1. Mo4 S5 Se1 Te2 in Cm, No. 8, (100)-plane biaxial strain: -1.5%: rev-vdW-DF2 lattice constant a 26.97 angstrom, b-axis lattice constant 3.230 angstrom, length of lattice vector c 5.560 angstrom, mass density 6.136 g/cc, nearest-neighbor distance averaged over all atoms 2.464 angstrom, shortest center-to-vertex distance in the Mo coordination polyhedron 2.386 angstrom
2. Cu6 Ti1 W1 in Pmm2, No. 25: PET-OMAD-S (machine-learned potential) softest optical mode frequency at q = 0 (negative if unstable) 92.67 cm^-1